Calculated properties

Q: What does rev-vdW-DF2 give for Al(CH3)3 adsorbed on Al-terminated RuAl(100) precovered with 1.9 dmbd per nm² (1.61 nm² cell, dmbd: 2,3-dimethylbutadiene) (remark: this method missed its lab check on clean surfaces)?
A: The adsorption energy (negative if bound) is -1.11 eV.

Task: estimate the optB88-vdW//rev-vdW-DF2 result for Al(N(CH3)2)3 adsorbed on Al/Sc-terminated Al3Sc(111) precovered with 5.4 I per nm² (2.03 nm² cell) (remark: the same calculation in rev-vdW-DF2 missed its lab check on clean surfaces; the surface itself rearranges).
Answer: adsorption energy (negative if bound) -1.07 eV

Q: What does ωB97M-V//r2SCAN+rVV10 give for PH3 on a β-Si3N4(10-10) substrate with NH2 and NH areal densities of 4.5 and 4.5 nm⁻², respectively (coverage 0.76 per nm², intact) (remark: not checked against measurements)?
A: The adsorption energy (negative if bound) is -0.34 eV.

Task: estimate the r2SCAN+rVV10 result for ZrCl4 adsorbate on Ge(111) with a complete Ge–Cl termination layer (coverage 0.80 per nm², intact) (remark: not checked against measurements).
Answer: adsorption energy (negative if bound) -0.33 eV

Q: What does HSE06-D3//r2SCAN+rVV10 give for Mo(CO)6 on hydroxylated monoclinic HfO2(001) with 7.6 bridging OH per nm² (coverage 0.95 per nm², intact) (remark: not checked against measurements)?
A: The adsorption energy (negative if bound) is -0.84 eV.

Task: estimate the RPBE//rev-vdW-DF2 result for SiHCl3 adsorbed at 8.1 CO nm⁻² precoverage on the Si-terminated tetragonal MoSi2(112) surface (1.24 nm² cell) (remark: the same calculation in rev-vdW-DF2 missed its lab check on clean surfaces; the surface itself rearranges; the layer rearranges into a lower form than its reference; an adsorbed state may be short-lived; the layer has a lower arrangement that the search missed; may include a further rebuilding of the surface).
Answer: adsorption energy (negative if bound) 0.19 eV and change in adsorption energy from the clean surface (positive if weaker) -0.03 eV

Task: estimate the rev-vdW-DF2 result for Si2H6 on pristine TiN(111) with an outermost Ti layer (coverage 1.08 per nm², intact) (remark: the same calculation in r2SCAN+rVV10 missed its lab check; at best metastable, as a reacted form is lower in r2SCAN+rVV10).
Answer: adsorption energy (negative if bound) -1.90 eV

Task: estimate the rev-vdW-DF2 result for chd adsorbed on Ir(111) precovered with 2.9 PF3 per nm² (1.03 nm² cell, chd: 1,3-cyclohexadiene) (remark: this method missed its lab check on clean surfaces).
Answer: adsorption energy (negative if bound) -2.32 eV and change in adsorption energy from the clean surface (positive if weaker) 0.21 eV